Calculated properties

Calculations on monoclinic TaAlCa$_2$O$_6$ in P2$_1$/c with hybrid DFT (HSE06) yield a computed energy band gap of 5.88 eV.
With hybrid DFT (HSE06), we obtain for triclinic TiGaTl$_2$Br$_6$ in P$\bar{1}$ a computed energy band gap of 2.41 eV.
With r²SCAN+rVV10, we obtain for monoclinic ZnPbRbBr$_5$ in C2/c a computed energy band gap of 3.19 eV.
Calculations on triclinic C$_{12}$H$_{14}$CoN$_4$O$_6$ in P$\bar{1}$ with hybrid DFT (HSE06) yield a computed energy band gap of 3.17 eV.
Calculations on tetragonal GaZn$_3$Pd$_4$Ba$_2$ in P$\bar{4}$m2 with DFT (r2SCAN) yield a computed energy band gap of 0.00 eV.
Calculations on orthorhombic OsSrNa$_2$O$_5$ in Immm with hybrid DFT (HSE06) yield a computed energy band gap of 1.24 eV.
With hybrid DFT (HSE06), we obtain for orthorhombic Ba$_3$CaCN$_4$ in Pnma a computed energy band gap of 2.29 eV.
With DFT (r2SCAN), we obtain for monoclinic BaAgS$_2$O$_8$ in C2/m a computed energy band gap of 0.87 eV.
With hybrid DFT (HSE06), we obtain for Ti2O(PO4)2·2H2O in P-1 a computed energy band gap of 4.51 eV.
With hybrid DFT (HSE06), we obtain for monoclinic VLiKCl$_6$ in C2 a computed energy band gap of 2.39 eV.
Calculations on orthorhombic Ta$_2$MnCaN$_4$ in Cmcm with hybrid DFT (HSE06) yield a computed energy band gap of 0.00 eV.
Calculations on CaCuZnGe2 in I-4m2 with DFT (r2SCAN) yield a computed energy band gap of 0.00 eV.